Computed values

DFT (r2SCAN) run on K₂CuH₂F₈ in P2₁/c finished: dE_g/dP = -7.9 meV/GPa, calculated ∂Eg/∂(ln V) = 0.14 eV, calculated rate of change of the minimum vertical gap with the natural logarithm of volume = 0.09 eV, slope of ln(magnetic moment) vs. ln(volume) = 0.02, B = 18.1 GPa
DFT (r2SCAN) run on In₂AlCrS₆ in C2/c finished: dE_g/dP = 36.9 meV/GPa, calculated ∂Eg/∂(ln V) = -2.70 eV, calculated rate of change of the minimum vertical gap with the natural logarithm of volume = -2.15 eV, slope of ln(magnetic moment) vs. ln(volume) = 0.34, B = 73.0 GPa
DFT (r2SCAN) run on kovdorskite (Mg₂(PO₄)(OH)·3H₂O) finished: dE_g/dP = 95.4 meV/GPa, calculated ∂Eg/∂(ln V) = -5.19 eV, calculated rate of change of the minimum vertical gap with the natural logarithm of volume = -5.19 eV, B = 54.4 GPa
r2SCAN+U run on YCr(BO₃)₂ in R3̄ finished: dE_g/dP = 9.5 meV/GPa, calculated ∂Eg/∂(ln V) = -1.62 eV, calculated rate of change of the minimum vertical gap with the natural logarithm of volume = -1.82 eV, slope of ln(magnetic moment) vs. ln(volume) = 0.13, B = 170 GPa
r2SCAN+U run on NiMn₂SnO₆ in P1 finished: dE_g/dP = -11.7 meV/GPa, calculated ∂Eg/∂(ln V) = 2.09 eV, calculated rate of change of the minimum vertical gap with the natural logarithm of volume = 2.15 eV, slope of ln(magnetic moment) vs. ln(volume) = 0.26, B = 178 GPa
DFT (r2SCAN) run on magnesium hydrogen selenite in P2₁/c finished: dE_g/dP = -32.5 meV/GPa, calculated ∂Eg/∂(ln V) = 1.35 eV, calculated rate of change of the minimum vertical gap with the natural logarithm of volume = 1.40 eV, B = 41.6 GPa
DFT (r2SCAN) run on hafnium disulphide in P2₁/m finished: dE_g/dP = -48.4 meV/GPa, calculated ∂Eg/∂(ln V) = 4.08 eV, calculated rate of change of the minimum vertical gap with the natural logarithm of volume = 3.32 eV, B = 84.4 GPa [expt.: HfS2 (P-3m1): bulk modulus = 31.9 GPa]
DFT (r2SCAN) run on MgIn₂F₈ in C2/m finished: dE_g/dP = 7.7 meV/GPa, calculated ∂Eg/∂(ln V) = -0.53 eV, B = 69.6 GPa
r2SCAN+U run on manganese orthostannate in Imma finished: dE_g/dP = 5.6 meV/GPa, calculated ∂Eg/∂(ln V) = -0.81 eV, calculated rate of change of the minimum vertical gap with the natural logarithm of volume = -0.46 eV, slope of ln(magnetic moment) vs. ln(volume) = 0.11, B = 143 GPa
r2SCAN+rVV10 run on ordered Cs₀.₃₇₅Rb₀.₆₂₅H in R3̄m finished: dE_g/dP = -121 meV/GPa, calculated ∂Eg/∂(ln V) = 1.44 eV, calculated rate of change of the minimum vertical gap with the natural logarithm of volume = 1.44 eV, B = 11.9 GPa
r2SCAN+U+rVV10 run on FeSeCl₇ in P1 finished: dE_g/dP = -70.0 meV/GPa, calculated ∂Eg/∂(ln V) = 0.89 eV, calculated rate of change of the minimum vertical gap with the natural logarithm of volume = 0.82 eV, slope of ln(magnetic moment) vs. ln(volume) = 0.03, B = 12.7 GPa
DFT (r2SCAN) run on Sm₃MnGaS₇ in P6₃ (remark: 4f levels left out; 4f moments left out) finished: dE_g/dP = -16.9 meV/GPa, calculated ∂Eg/∂(ln V) = 1.06 eV, calculated rate of change of the minimum vertical gap with the natural logarithm of volume = 1.07 eV, slope of ln(magnetic moment) vs. ln(volume) = 0.16, B = 62.8 GPa
DFT (r2SCAN) run on RuIn₃ in P4₂/mnm finished: dE_g/dP = -17.4 meV/GPa, calculated ∂Eg/∂(ln V) = 1.63 eV, calculated rate of change of the minimum vertical gap with the natural logarithm of volume = 0.07 eV, B = 93.5 GPa
r2SCAN+rVV10 run on Zr2SeS3 in C2/m finished: dE_g/dP = -114 meV/GPa, calculated ∂Eg/∂(ln V) = 2.88 eV, calculated rate of change of the minimum vertical gap with the natural logarithm of volume = 2.21 eV, B = 25.3 GPa
r2SCAN+rVV10 run on CuScSb₂S₅ in Cmc2₁ finished: dE_g/dP = -5.5 meV/GPa, calculated ∂Eg/∂(ln V) = 0.15 eV, calculated rate of change of the minimum vertical gap with the natural logarithm of volume = 0.15 eV, B = 26.9 GPa
DFT (r2SCAN) run on Tb(HCO2)3 in R3m (remark: 4f levels left out) finished: dE_g/dP = -18.6 meV/GPa, calculated ∂Eg/∂(ln V) = 1.73 eV, calculated rate of change of the minimum vertical gap with the natural logarithm of volume = 1.73 eV, B = 92.9 GPa